Compound; Symmetry; Case; Functional; Total energy per atom referenced to zero strain [meV per atom]; Average in-plane stress (tensile positive) [GPa]
cubic indium monophosphide; F-43m, #216; +1% biaxial strain in the (001) plane; MACE-MPA-0 (machine-learned potential); 1.320; 0.786